Computed values

Task: estimate the rev-vdW-DF2 result for the reaction Rh(CH2CHCHCH2)* → Rh* + CH2CHCHCH2* on Rh(111) (remark: the saddle has no imaginary mode on a rigid slab).
Answer: Rh-C distance in the transition state (breaking bond) 2.43 Å, net Bader charge on the adsorbate in the transition state -0.17 e and zero-point correction to the forward barrier -0.06 eV